Simulation summary

Formula	Space group	System	Functional	Remark	Ionization potential [eV]	expt.
beta-trisilicon tetranitride	P6_3/m	(0001)-oriented surface, slab thickness = 7.3 Å	WC	-	5.80	-
zinc(II) sulfide	R3m	(11-20)-oriented surface, slab thickness = 5.8 Å	DFT-PBE	-	6.16	ZnS (phase not stated): ionisation energy = 7.5 eV (photothreshold)
Pb2SSe	P4mm	(110)-oriented surface, slab thickness = 18.4 Å	DFT (LDA)	-	4.54	-
bismuth oxyselenide	I4/mmm	(101)-oriented surface, slab thickness = 11.2 Å	PBE+D4	-	4.64	Bi2O2Se (I4/mmm): ionisation energy = 5.1 eV (n-type, valence band level)
In2SSe	R3m	sheet, 1-layer-thick film	RPBE+D3	doubtful	6.23	-
Br3F3Sc2	R3	sheet, 5 monolayers	PBE+D3(BJ)	doubtful	3.36	-
LuN2Y	P4/mmm	(110)-oriented surface, slab thickness = 7.1 Å	DFT-HSE06	-	3.73	-
GeSSe5Sn2	Cm	sheet, 2 monolayers	DFT (LDA)	doubtful	6.15	-